Q: What does PBE0-D4//rev-vdW-DF2 give for solid Mg(tmeda)(hfac)2 (molecular crystal, space group C2/c, 2 formula units per primitive cell) (remark: the same calculation in rev-vdW-DF2 missed its lab check on differences between like compounds)?
A: The sublimation energy excluding zero-point and thermal contributions is 100.4 kJ/mol, the approximate solid-to-gas enthalpy change at 298 K (static energy change − 2RT) is 95.4 kJ/mol and the D4 London dispersion contribution to the sublimation energy (no vibrations) is 106.9 kJ/mol.

Q: What does PBEsol + a Boltzmann size-effect model give for Cd$_{2}$Lu (space group P6/mmm) (averaged over orientations, single crystal with fully diffuse surfaces) (remark: not checked against measurements; its bulk resistivity comes from a calculation that missed its lab check; the phonons aren't converged; the lattice has imaginary phonons at 295 K in one or more functionals)?
A: The resistivity of a 5 nm wide square wire at 295 K is 39.2 μΩ-cm, the resistivity of a 10 nm wide square wire at 295 K is 27.4 μΩ-cm, the resistivity of a 20 nm wide square wire at 295 K is 21.5 μΩ-cm and the resistivity of a 50 nm wide square wire at 295 K is 18.2 μΩ-cm.

Q: What does DFT (r2SCAN) give for a Zn atom (bonded to 4 O; 2.87 Å from the defect) at an O vacancy holding two H (charge 0; as two H on metals; the missing O was bonded to 3 In and 1 Zn; nearest metals In at 2.1 Å, In at 2.1 Å, In at 2.1 Å, In at 3.3 Å and In at 3.8 Å) in amorphous In-Ga-Zn-O (In:Ga:Zn = 4:1:1) (remark: not checked against measurements; a learned potential made the glass; includes a lasting rearrangement of the glass; with the core hole its sign may differ)?
A: The initial-state Zn 1s core-level binding energy shift relative to the Zn average in the defect-free film is -0.20 eV and the defect-induced initial-state shift in the Zn 1s binding energy of the same atom is -0.19 eV.

Task: estimate the ωB97M-V//PBE0-D3(BJ) result for the gas-phase reaction ZnCl(NHMe) → ZnHCl + HN=CH2 (remark: not checked against measurements).
Answer: single-step barrier height in enthalpy at 298 K 183.9 kJ/mol, single-step Gibbs free energy barrier at 298 K and 1 bar 188 kJ/mol, single-step Gibbs free energy barrier at 500 K and 1 bar 190 kJ/mol and single-step Gibbs free energy barrier at 700 K and 1 bar 193 kJ/mol

Task: estimate the ωB97M-V/C-PCM//B3LYP-D4 with no outer waters and a literature proton hydration energy result for H⁺ release from aqueous [Fe(OH)(H$_{2}$O)$_{5}$]⁺ with elimination of H$_{2}$O to form dissolved [Fe(OH)$_{2}$(H$_{2}$O)$_{3}$] (remark: the same calculation in ωB97M-V/SMD missed its lab check).
Answer: pKa (25 °C) 10.1

Q: What does HSE06 on r2SCAN+rVV10 geometries give for a free-standing TiO$_{2}$(101) thin film (rutile, P42/mnm, 2 cation layers) (bare) (remark: not checked against measurements; the k-mesh can miss a band edge)?
A: The VBM depth below the mean vacuum level of the two faces is 7.98 eV, the electron affinity averaged over both surfaces is 3.92 eV and the calculated energy band gap (counting any surface states) is 4.0 eV.

Q: What does HSE06 on r2SCAN geometries give for a Zn atom (neighbours O at 1.90, 1.92 and 2.00 Å; nearest metal Ga at 2.63 Å; 4.88 Å from the defect) at an O vacancy holding one H (charge 0; as H on metal; the missing O was bonded to 1 Ga and 2 Zn; nearest metals Zn at 1.5 Å, Zn at 2.1 Å, Ga at 2.7 Å, Ga at 3.0 Å and Ga at 3.4 Å) in amorphous Ga-Zn oxide (Ga:Zn = 1:1) (remark: a learned potential made the glass; this form is never the stable one in HSE06)?
A: The s contribution to the local spin moment in the PAW sphere is 0.041 electrons, the p component of the local spin magnetization in the PAW sphere is 0.055 electrons and the local d spin magnetization in the PAW sphere is 0.021 electrons.

Task: estimate the r2SCAN+rVV10 result for La-doped zinc-blende Ga$_{0.75}$Sc$_{0.25}$N (8.33% of cations replaced) (stress-free, one quasi-random Ga32Sc12La4N48 cell).
Answer: effective coordination number of Ga 4.0, mean interatomic distance from Ga to its bonded neighbors 1.969 Å, effective coordination number of Sc 4.0, mean interatomic distance from Sc to its bonded neighbors 2.078 Å, effective coordination number of La 4.0 and mean interatomic distance from La to its bonded neighbors 2.335 Å

Task: estimate the RPBE//rev-vdW-DF2 result for atomic Si adsorbed on Si-terminated TaSi$_{2}$(10$\bar{1}$2) (1.53 nm² cell) (remark: not checked against measurements; lies above a mixture of thinner and denser layers in rev-vdW-DF2).
Answer: mean formation energy per adsorbate at 2.0 per nm², against SiH$_{4}$(g) and H$_{2}$(g) -0.14 eV

Q: What does PBEsol on HSE06 geometries give for a Si dangling bond (backed by three N) (charge +1; 6.4 Å into the amorphous Si3N4 from the interface; nearest its centre are Si at 0.0 Å, N at 1.6 Å and N at 1.7 Å) in a stack of SiO2 on Si3N4 (model 2) (remark: atoms' shifts narrowly missed their lab check; one small model of the interface)?
A: The defect-induced initial-state N 1s core-level shift for one atom 3.5 Å from the defect center is 0.53 eV, the defect-induced initial-state Si 2p core-level shift for one atom 3.6 Å from the defect center is 0.94 eV, the defect-induced initial-state Si 2p core-level shift for one atom 3.7 Å from the defect center is 0.52 eV and the defect-induced initial-state N 1s core-level shift for one atom 3.7 Å from the defect center is 0.58 eV.

Q: What does DFT (r2SCAN) give for a periodically ordered alloy containing 1 Sc_Al per 2 Al lattice sites in AlN (aluminum nitride) (space group P6$_{3}$mc) (wurtzite structure, neutral AlScN2 cell of symmetry P3m1, Sc fills whole (0001) planes, in tension along [0001], other stresses relaxed)?
A: The ε$_{trans}$ along [2$\bar{1}$$\bar{1}$0] at ε$_{axial}$ = +1% is -0.3 %, the ε$_{trans}$ along [2$\bar{1}$$\bar{1}$0] at ε$_{axial}$ = +2.5% is -0.8 %, the ε$_{trans}$ along [2$\bar{1}$$\bar{1}$0] at ε$_{axial}$ = +5% is -1.5 %, the ε$_{trans}$ along [2$\bar{1}$$\bar{1}$0] at ε$_{axial}$ = +7.5% is -2.0 %, the ε$_{trans}$ along [2$\bar{1}$$\bar{1}$0] at ε$_{axial}$ = +10% is -2.5 % and the ε$_{trans}$ along [2$\bar{1}$$\bar{1}$0] at ε$_{axial}$ = +12.5% is -2.9 %.

Task: estimate the hybrid DFT (HSE06) result for interstitial H next to interstitial H in α-Al2O3 (space group R-3c) (charge -1, spin 1/2, about C1 symmetry, nucleus: O with 4 Al at 1.86 to 1.95 Å and 1 H at 2.03 Å, 2.03 Å from the atom with the most spin) (remark: this charge is never the stable one).
Answer: isotropic ¹⁷O hyperfine constant A$_{iso}$ -39.1 MHz, axial component of the ¹⁷O hyperfine tensor, (A∥ − A$_{iso}$)/2 -9.32 MHz, ¹⁷O quadrupolar coupling constant C$_{Q}$ 2.18 MHz, EFG asymmetry (V$_{xx}$ − V$_{yy}$)/V$_{zz}$ 0.59, Voronoi spin population of the atom 0.051 electrons and atomic s spin population ρ$_{s}$ (PAW sphere) 0.005 electrons

Q: What does ωB97M-V//r2SCAN+rVV10 give for the reaction O-H* + Ru(tmm)(CO)3 → O-Ru(CO)3(tmm·H)* (Ru(tmm)(CO)3 = tricarbonyl(trimethylenemethane)ruthenium) at a full inhibitor layer of (dimethylamino)trimethylsilane (bound by SiMe3(NMe2) + H* → SiC3H9* + C2H7N; 2.0 per nm²), less one molecule per cell, on β-Si3N4(0001) with 6.0 OH and 6.0 NH per nm² (1.50 nm² cell) (remark: not checked against measurements; the slab has a lower form)?
A: The energy of the transition state with respect to the separated reactants is 0.72 eV, the activation energy from the adsorbed state is 1.49 eV, the change in transition-state energy on inhibition, inhibited minus uninhibited, most favourable site on each surface is -0.11 eV and the ΔE, separated reactants → adsorbed products is -0.68 eV.

Task: estimate the rev-vdW-DF2 result for a parallel bilayer of WS2 in AbA BcB stacking (at -4% biaxial strain, sites lettered from the bottom, anions in capitals) (remark: not checked against measurements).
Answer: electrostatic potential step Δφ across the slab (vacuum above minus below) -46.4 mV, interlayer shear mode frequency in the rigid-layer approximation 16.8 cm-1, rigid-layer breathing mode frequency 29.1 cm-1, valence band splitting at the K point (top two bands) 53 meV and site-averaged interlayer electrostatic potential difference φ$_{upper}$ − φ$_{lower}$ -44.3 mV

Task: estimate the optB88-vdW//rev-vdW-DF2 result for the Ru(CH$_{3}$C(O)CHC(CH$_{2}$)O) moiety bound to the (0001) face of elemental ruthenium (remark: the same calculation in rev-vdW-DF2 missed its lab check).
Answer: formation energy referenced to solid Ru and gas-phase CH$_{4}$, H$_{2}$O and H$_{2}$ 4.81 eV

Task: estimate the hybrid DFT (HSE06) result for vacant O site near the boundary between non-crystalline Al$_{2}$O$_{3}$ and non-crystalline InGa$_{3}$Zn$_{2}$O$_{8}$ (2.6 Å into the amorphous InGa3Zn2O8 from interface 1, at a site bonded to 1 Ga + 2 Zn) (remark: one site in one model; one charge is only metastable; the glass itself may hold the carrier; includes a wider rearrangement of the stack; not converged with the cell's size; a lower structure may be missing; this method missed its lab check; includes rebonding).
Answer: vertical trap level E$_{T}$ − E$_{V}$(a-InGa$_{3}$Zn$_{2}$O$_{8}$) for charge +1 → +2 1.00 eV, reorganisation energy released in charge state +2 after vertical charge transition from +1 2.22 eV and mass-weighted atomic displacement on charge capture or emission, ΔQ (+2/+1) 18.3 amu^½ Å

Q: What does r2SCAN-D4//ωB97X-D3(BJ) give for the gas-phase ion-pair formation e⁻ + Ti(C5Me5)(OMe) → Ti(OMe)⁺ + C5Me5⁻ + e⁻ (remark: not checked against measurements)?
A: The thermodynamic threshold energy at 0 K is 9.06 eV.

Q: What does scalar-relativistic LDA give for the O + Ir system (two neutral atoms in free space) (lowest electronic state found, head-on collision, by centre-of-mass energy) (remark: not checked against measurements; lacks spin-orbit coupling, which matters here)?
A: The distance of closest approach at 1 eV is 1.282 Å, the distance of closest approach at 3 eV is 1.253 Å, the distance of closest approach at 10 eV is 1.179 Å, the distance of closest approach at 30 eV is 1.054 Å and the distance of closest approach at 100 eV is 0.865 Å.

Task: estimate the DFT (r2SCAN) result for an O atom (bonded to 2 In and 1 Ga; 3.01 Å from the defect) at an O vacancy (charge 0; the missing O was bonded to 1 In and 2 Ga; nearest metals Ga at 1.5 Å, In at 1.9 Å, Ga at 2.4 Å, Ga at 2.7 Å and Ga at 3.5 Å) in non-crystalline In-Ga oxide of metal composition In:Ga = 3:1 (remark: such values missed their lab check; a learned potential made the glass).
Answer: ¹⁷O quadrupolar coupling constant C_Q 4.76 MHz and electric-field-gradient (EFG) asymmetry η 0.57

Q: What does ωB97M-V//ωB97X-D3(BJ) give for gaseous Ru(CO)2(PF3) (name: dicarbonyl(trifluorophosphine)ruthenium)?
A: The Ru-centred 4d character of the orbital holding the additional electron in the structurally relaxed anion is 38 %, the C-centred 2p character of the orbital holding the additional electron in the structurally relaxed anion is 21 %, the P-centred 3s character of the orbital holding the additional electron in the structurally relaxed anion is 10 %, the O-centred 2p character of the orbital holding the additional electron in the structurally relaxed anion is 9 %, the Ru-centred 5s character of the orbital holding the additional electron in the structurally relaxed anion is 4 % and the P-centred 3p character of the orbital holding the additional electron in the structurally relaxed anion is 4 %.

Q: What does DFT (r2SCAN) give for an O atom (bonded to 1 In, 1 Ga and 1 Zn; to 1 In, 1 Ga and 2 Zn without the defect; 3.01 Å from the defect) at interstitial H (charge -1; as H on metal; nearest metals Ga at 1.6 Å, Zn at 1.8 Å, Zn at 2.9 Å, Zn at 3.2 Å and Zn at 3.3 Å) in amorphous InGaZnO4 (remark: not checked against measurements; a learned potential made the glass; the structure isn't a minimum in HSE06; usually not the lowest form at this charge; without the cell's charged background, about 0.2 eV higher per unit of positive charge; with the core hole its sign may differ)?
A: The initial-state O 1s core-level binding energy shift relative to the O average in the defect-free film is 0.21 eV and the defect-induced initial-state shift in the O 1s binding energy of the same atom is -0.58 eV.

Q: What does DFT (r2SCAN) give for WSi$_{2}$ (tungsten disilicide) (space group I4/mmm) (C11b structure, under a constant hydrostatic pressure of 4 GPa, in tension along [001], other stresses relaxed, stress and strain counted from the hydrostatic state) (remark: past the first instability in r2SCAN)?
A: The effective elastic modulus of the slowest sound wave at tensile strain ε = 10% is 106.3 GPa and the effective elastic modulus of the slowest sound wave at tensile strain ε = 15% is 42.4 GPa.

Q: What does PBE0-D3(BJ) give for the gas-phase reaction Al(N(CH3)2)2(iPr-amd) → Al(CH3CH(CH3)NC(CH2)NCH(CH3)CH3)(N(CH3)2) + HN(CH3)2 (iPr-amd: N,N'-diisopropylacetamidinate) (remark: not checked against measurements)?
A: The ΔH$_{rxn}$ at 298 K is 229.6 kJ/mol and the entropy change on reaction at a temperature of 298 K and a pressure of 1 bar is 159 J/(mol K).

Q: What does hybrid DFT (HSE06) give for interstitial H near the interface of amorphous HfO2 on amorphous InGaZnO4 (5.8 Å into the amorphous InGaZnO4 from interface 2, bonded to 1 O at charge +1, bonded to 1 O at charge -1) (remark: one site in one model; the H stays a proton, with its electrons on the stack's own atoms)?
A: The total spin magnetic moment (q = -1) is 0.00 Bohr magnetons, the H–O bond length, the shortest bond of the H atom, in charge state -1 is 0.977 Å and the atomic charge of H in the intrinsic atomic orbital basis, charge state -1 is 0.31 e.